ZrMoGe (space group Pnma), (010)-oriented surface, 7.1 Å film
functional: WC
work function: 3.92 eV

Ca4Au5In (space group P4/mmm), (110)-oriented surface, 10.1 Å film
functional: r2SCAN+SOC
work function: 3.07 eV